- hafnium titanium nitride (HfTi$_2$N) (space group Cmmm, No. 65), (110)-oriented surface, top layer Hf, then Ti: r2SCAN meta-GGA work function 3.30 eV
- C15 SrAl$_2$(111), top layer Sr, then 3 Al: r2SCAN meta-GGA work function 1.78 eV
- WNi$_6$Ga intermetallic (space group P4/mmm, No. 123), (101)-oriented surface, top layer half a layer of NiGa, then 2 Ni: r2SCAN meta-GGA work function 4.61 eV
- iron cobalt germanide (Fe$_2$Co$_2$Ge) (space group R$\bar{3}$m, No. 166), (0001)-oriented surface, top layer half a layer of Ge, then Co: r2SCAN meta-GGA work function 4.73 eV